{"formula": "AlNb₃(AsO₄)₆", "sg": "No. 146", "xc": "HSE06", "electronic contribution to the dielectric constant": 3.19, "n": 1.79, "birefringence δ": 0.024, "optical reflectivity at photon energies below Eg": 0.080, "electronic polarisability [Å³ per formula unit]": 51.3}
{"formula": "Mg₂CrV₃O₈", "sg": "No. 148", "xc": "r2SCAN+U and HSE06", "electronic contribution to the dielectric constant": 4.11, "ionic part of the relative permittivity": 6.50, "n": 2.03, "birefringence δ": 0.041, "optical reflectivity at photon energies below Eg": 0.115, "electronic polarisability [Å³ per formula unit]": 18.1}
{"formula": "α-KMo₂O₂(PO₄)(P₂O₇)", "xc": "r2SCAN+U and HSE06", "remark": "has imaginary modes", "electronic contribution to the dielectric constant": 2.76, "n": 1.66, "birefringence δ": 0.056, "optical reflectivity at photon energies below Eg": 0.062, "electronic polarisability [Å³ per formula unit]": 24.0, "max. polar LO freq. [cm-1]": 1259}
{"formula": "Cu₂ZnGeTeS₃", "sg": "No. 8", "xc": "r2SCAN", "electronic contribution to the dielectric constant": 9.70, "ionic part of the relative permittivity": 2.55, "n": 3.11, "birefringence δ": 0.192, "optical reflectivity at photon energies below Eg": 0.264, "electronic polarisability [Å³ per formula unit]": 29.1}
{"formula": "LiGaW₂O₈", "sg": "No. 13", "xc": "HSE06", "electronic contribution to the dielectric constant": 4.17, "n": 2.04, "birefringence δ": 0.225, "optical reflectivity at photon energies below Eg": 0.117, "electronic polarisability [Å³ per formula unit]": 15.8}
{"formula": "KInGe2O6", "sg": "C2/c", "xc": "r2SCAN", "electronic contribution to the dielectric constant": 3.28, "ionic part of the relative permittivity": 4.57, "n": 1.81, "birefringence δ": 0.029, "optical reflectivity at photon energies below Eg": 0.083, "electronic polarisability [Å³ per formula unit]": 13.8}
{"formula": "CaMgSi", "sg": "No. 62", "xc": "HSE06", "electronic contribution to the dielectric constant": 15.1, "n": 3.88, "birefringence δ": 0.214, "optical reflectivity at photon energies below Eg": 0.349, "electronic polarisability [Å³ per formula unit]": 13.5}
{"formula": "TlCuZrS₃", "sg": "No. 63", "xc": "r2SCAN", "electronic contribution to the dielectric constant": 9.35, "ionic part of the relative permittivity": 32.5, "n": 3.06, "birefringence δ": 0.468, "optical reflectivity at photon energies below Eg": 0.257, "electronic polarisability [Å³ per formula unit]": 22.9}